Computed values

Compound & Symmetry & Case & Method & Remark & Substitutional energy [eV] \\
\hline
geikielite (magnesium metatitanate) & - & In-for-Mg substitution (In$_{\mathrm{Mg}}$), 1 in 8 & r2SCAN & - & 4.25 \\
Ag2TeSe4 & Pbam & P substituting for Se (2-fold site), 1 in 16 & HSE06 & doubtful: the cells may differ in a second way, such as a distortion that only some of them made, so their differences needn't come from the stated change & -0.20 \\
Ta$_4$MoSi$_3$C$_8$ & P3m1 & B-for-C substitution (B$_{\mathrm{C}}$) (site 4 of 8), 1 in 24 & HSE06 & doubtful: it includes the strain energy of another functional's geometry & 0.17 \\
Mo3VS3Se5 & P3m1 & Sb substituting for Se (site 4 of 5), 1 in 15 & PET-OMat-S (machine-learned potential) & doubtful: it includes the strain energy of another functional's geometry & 1.54 \\